DFT results

Formula, Symmetry, Theory, Result
B4 U1 V1, No. 55, DFT (r2SCAN), calculated density 9.14 g/cm^3; decomposition energy ΔEd (compound minus competing phases) 50 meV per atom; cohesive energy (E_coh) 6.50 eV/atom; Fermi-level density of states 0.64 per eV per atom
Ba2 O3 Zn1, No. 63, DFT (r2SCAN), calculated density 5.92 g/cm^3; cohesive energy (E_coh) 4.75 eV/atom
Mg2AlTaO6, R3, DD-RSH-CAM with spin-orbit coupling, computed electronic band gap 7.91 eV
As2 Ge1 Li4 Mn2 Zn1, No. 44, DFT (r2SCAN), total magnetic moment per atom 0.00 Bohr magnetons per atom